{"compound": "thermal ALD process for IrAl with Ir(CH2CHCH2)(CO)3 as the first precursor and Al(CH3)3 as the second reactant on Al- and Ir-co-terminated IrAl(110)", "system": "doses: 10 Pa for 2 s then 100 Pa for 10 s, with 5 s purges", "method": "a mean-field microkinetic model on r2SCAN+rVV10//rev-vdW-DF2 (worse than guessing on published processes)", "remark": "this model missed its lab check; growth from the precursor alone may be false; the model has no sink for the precursor's carbon, so any that stays limits growth; no growth of IrAl, with solid C favoured; that may be false, as this functional puts deposition too far uphill", "net growth per cycle of aluminum at a deposition temperature of 100 °C [atoms/nm²]": 0.00, "net growth per cycle of iridium at a deposition temperature of 100 °C [atoms/nm²]": 0.00, "net growth per cycle of aluminum at a deposition temperature of 200 °C [atoms/nm²]": 0.00, "net growth per cycle of iridium at a deposition temperature of 200 °C [atoms/nm²]": 0.00}
{"compound": "RuAl-on-RuAl(100) thermal ALD (Al-terminated starting surface, RuH2(PF3)4 pulse, then Al(CH3)3 pulse, then H2 pulse)", "system": "doses: 10 Pa for 2 s then 100 Pa for 10 s then 100 Pa for 10 s, with 5 s purges", "method": "a mean-field microkinetic model on RPBE//rev-vdW-DF2 (worse than guessing on published processes)", "remark": "this model missed its lab check; growth from the precursor alone may be false; no growth of RuAl; that may be false, as this functional puts deposition too far uphill", "net growth per cycle of aluminum at a deposition temperature of 100 °C [atoms/nm²]": 0.00, "net growth per cycle of ruthenium at a deposition temperature of 100 °C [atoms/nm²]": 0.00}
{"compound": "thermal ALD of RhAl on Al/Rh-terminated RhAl(110) from RhCp(CO)2, then Al(CH3CH(CH2)CH3)3", "system": "doses: 10 Pa for 2 s then 100 Pa for 10 s, with 5 s purges", "method": "a mean-field microkinetic model on RPBE//rev-vdW-DF2 (worse than guessing on published processes)", "remark": "this model missed its lab check; the model has no sink for the precursor's carbon, so any that stays limits growth; no growth of RhAl, with solid C favoured; that may be false, as this functional puts deposition too far uphill; not yet steady", "net growth per cycle of aluminum at a deposition temperature of 200 °C [atoms/nm²]": 0.00, "net growth per cycle of rhodium at a deposition temperature of 200 °C [atoms/nm²]": 0.010, "net growth per cycle of aluminum at a deposition temperature of 400 °C [atoms/nm²]": 0.00, "net growth per cycle of rhodium at a deposition temperature of 400 °C [atoms/nm²]": 0.00}
{"compound": "thermal ALD of NiAl on Al/Ni-terminated NiAl(110) using sequential pulses of Ni(iPr-dad)2, Al(CH3)3 and H2", "system": "doses: 10 Pa for 2 s then 100 Pa for 10 s then 100 Pa for 10 s, with 5 s purges, iPr-dad: 1,4-diisopropyl-1,4-diazabutadiene", "method": "a mean-field microkinetic model on r2SCAN+rVV10//rev-vdW-DF2 (worse than guessing on published processes)", "remark": "this model missed its lab check; the model has no sink for the precursor's carbon, so any that stays limits growth; self-limited growth, off the film's composition, with solid C favoured", "net growth per cycle of aluminum at a deposition temperature of 400 °C [atoms/nm²]": 7.7, "net growth per cycle of nickel at a deposition temperature of 400 °C [atoms/nm²]": 0.48}
{"compound": "Al3Ta ALD (thermal, substrate: Al-terminated Al3Ta(110), pulse 1: TaF5, pulse 2: AlH3(N(CH3)3))", "system": "doses: 10 Pa for 2 s then 100 Pa for 10 s, with 5 s purges", "method": "a mean-field microkinetic model on optB88-vdW//rev-vdW-DF2 (worse than guessing on published processes)", "remark": "this model missed its lab check; some by-products' volatility is assumed; the cycles deposit an excess of the co-reactant's metal, off the film's composition, with solid AlF3 favoured; the amount may depend on the film's assumed reach; the co-reactant alone keeps depositing its own metal", "net growth per cycle of aluminum at a deposition temperature of 200 °C [atoms/nm²]": 240, "net growth per cycle of tantalum at a deposition temperature of 200 °C [atoms/nm²]": 10}
{"compound": "thermal ALD of TiAl on Al-terminated γ-TiAl(110) from TiCl4, then Al(CH3)2Cl, then H2", "system": "doses: 10 Pa for 2 s then 100 Pa for 10 s then 100 Pa for 10 s, with 5 s purges", "method": "a mean-field microkinetic model on RPBE//rev-vdW-DF2 (worse than guessing on published processes)", "remark": "this model missed its lab check; saturation is unsure, as dense layers rebuild the surface; no growth of TiAl, with solid C favoured; that may be false, as this functional puts deposition too far uphill; not yet steady", "net growth per cycle of aluminum at a deposition temperature of 400 °C [atoms/nm²]": 0.00, "net growth per cycle of titanium at a deposition temperature of 400 °C [atoms/nm²]": 0.00}
{"compound": "thermal ALD of Al3Ti on Al-terminated Al3Ti(110) from Ti(N(CH3)2)4, then Al(CH3CH(CH2)CH3)3", "system": "doses: 10 Pa for 2 s then 100 Pa for 10 s, with 5 s purges", "method": "a mean-field microkinetic model on r2SCAN+rVV10//rev-vdW-DF2 (worse than guessing on published processes)", "remark": "this model missed its lab check; the model has no sink for the precursor's carbon, so any that stays limits growth; saturation is unsure, as dense layers rebuild the surface; no growth of Al3Ti, with solid AlN favoured; that may be false, as this functional puts deposition too far uphill", "net growth per cycle of aluminum at a deposition temperature of 100 °C [atoms/nm²]": 0.00, "net growth per cycle of titanium at a deposition temperature of 100 °C [atoms/nm²]": 0.00}
{"compound": "thermal ALD of CuAl2 on Al-terminated θ-CuAl2(001) from Cu(P(CH3)3)(acac), then AlI3, then H2", "system": "doses: 10 Pa for 2 s then 100 Pa for 10 s then 100 Pa for 10 s, with 5 s purges, acac: acetylacetonate", "method": "a mean-field microkinetic model on rev-vdW-DF2 (worse than guessing on published processes)", "remark": "this model missed its lab check; the precursor already loosens a ligand as it lands; the model has no sink for the precursor's carbon, so any that stays limits growth; saturation is unsure, as dense layers rebuild the surface; no growth of CuAl2, with solid Al2O3 favoured; that may be false, as this functional puts deposition too far uphill; not yet steady", "net growth per cycle of aluminum at a deposition temperature of 100 °C [atoms/nm²]": -0.014, "net growth per cycle of copper at a deposition temperature of 100 °C [atoms/nm²]": 0.027, "net growth per cycle of aluminum at a deposition temperature of 300 °C [atoms/nm²]": -0.044, "net growth per cycle of copper at a deposition temperature of 300 °C [atoms/nm²]": -0.015}
{"compound": "thermal ALD process for CoAl with Co(CO)3(NO) as the first precursor and Al(C2H5)3 as the second reactant on Al- and Co-co-terminated CoAl(110)", "system": "doses: 10 Pa for 2 s then 100 Pa for 10 s, with 5 s purges", "method": "a mean-field microkinetic model on r2SCAN+rVV10//rev-vdW-DF2 (worse than guessing on published processes)", "remark": "this model missed its lab check; growth from the precursor alone may be false; the model has no sink for the precursor's carbon, so any that stays limits growth; saturation is unsure, as dense layers rebuild the surface; the slab's lower magnetic state isn't used; no growth of CoAl, with solid AlN favoured; that may be false, as this functional puts deposition too far uphill", "net growth per cycle of aluminum at a deposition temperature of 100 °C [atoms/nm²]": 0.00, "net growth per cycle of cobalt at a deposition temperature of 100 °C [atoms/nm²]": 0.00, "net growth per cycle of aluminum at a deposition temperature of 200 °C [atoms/nm²]": 0.00, "net growth per cycle of cobalt at a deposition temperature of 200 °C [atoms/nm²]": 0.00}
{"compound": "thermal ALD of Al3Sc on Al/Sc-terminated Al3Sc(111) from Sc(MeCp)3, then Al(N(CH3)2)3, then H2", "system": "doses: 10 Pa for 2 s then 100 Pa for 10 s then 100 Pa for 10 s, with 5 s purges", "method": "a mean-field microkinetic model on optB88-vdW//rev-vdW-DF2 (worse than guessing on published processes)", "remark": "this model missed its lab check; growth from the precursor alone may be false; the precursor already loosens a ligand as it lands; the model has no sink for the precursor's carbon, so any that stays limits growth; saturation is unsure, as dense layers rebuild the surface; no growth of Al3Sc, with solid AlN favoured; that may be false, as this functional puts deposition too far uphill; the precursor alone deposits more if its residues can form a compound; not yet steady", "net growth per cycle of aluminum at a deposition temperature of 400 °C [atoms/nm²]": 0.11, "net growth per cycle of scandium at a deposition temperature of 400 °C [atoms/nm²]": 0.036}